Simulation summary

r²SCAN+rVV10 predicts that Ce4N2Te3 [Pnma] has a N atomic magnetic moment μ(N) of -0.04 μ_B. r2SCAN meta-GGA predicts that EuOs4B4 [P42/n, No. 86] has a Eu atomic magnetic moment μ(Eu) of 6.55 μ_B and an Os atomic magnetic moment μ(Os) of -0.16 μ_B.